{"formula": "α-cristobalite SiO2(101) with 4.9 single silanols per nm²", "case": "surface O atom (bonded to Si, and to Si of the adsorbate; 0.1 Å above the adsorbate-free surface's top heavy atom) beside the adsorbed product of the step O-SiH(NMe2)2* + NH3 → O-SiH(NH2)(NMe2)* + HNMe2 (earlier: SiH(NMe2)3 binds at O-H and loses NMe2 as HNMe2), coverage 0.61 per nm²", "xc": "r2SCAN on r2SCAN+rVV10 geometries", "remark": "the product may have lower forms", "Bader charge of O (ground state) [e]": -1.63, "Bader charge of O (with the core hole, counting its charge) [e]": -0.91}